Simulation summary

NbP (niobium phosphide) [P-6m2, No. 187], neutral oxygen at an interstitial site (O_i), supercell size: 36 atoms, chemical potential limit: Nb-rich by MACE-MPA-0 (machine-learned potential) -> defect formation energy -0.25 eV
InGaS2 [P6_3mc, No. 186], neutral antisite gallium on the indium sublattice (Ga_In), biaxially strained by +1.5% in the (0001) plane, supercell of 32 atoms, pure-element chemical potentials by r2SCAN+D4 (remark: doubtful: it includes the strain energy of another functional's geometry) -> defect formation energy -0.17 eV
Ag2InGaSe4 [I-4], neutral In-on-Ag antisite (site 2 of 2), 32-atom cell, from the pure elements by r²SCAN (remark: doubtful: it includes the strain energy of another functional's geometry) -> defect formation energy 1.43 eV
HfZrO4 (HZO) [P-4m2, No. 115], neutral missing zirconium atom (v_Zr), vs. pure elements, 24 atoms/cell by MACE-MPA-0+D3(BJ) (machine-learned potential) -> defect formation energy 16.14 eV
ZnS [Cm], neutral S-on-Zn antisite (site 5 of 5), 30-atom cell, Zn-rich by PBEsol+D3 -> defect formation energy 5.22 eV
HfZrS2Se2 [P-3m1, No. 164], neutral antisite sulfur on the selenium sublattice (S_Se), vs. pure elements, 24 atoms/cell by LDA (remark: doubtful: it includes the strain energy of another functional's geometry) -> defect formation energy -0.52 eV
CsKO [F-43m, No. 216], neutral missing potassium atom (v_K), vs. pure elements, 48 atoms/cell by PBEsol (remark: doubtful: it includes the strain energy of another functional's geometry) -> defect formation energy 0.69 eV
monoclinic yttrium oxide [C2/m, No. 12], neutral missing oxygen atom (v_O) (site 3 of 5), supercell size: 30 atoms, chemical potential limit: O-rich by r²SCAN (remark: doubtful: it includes the strain energy of another functional's geometry) -> defect formation energy 6.85 eV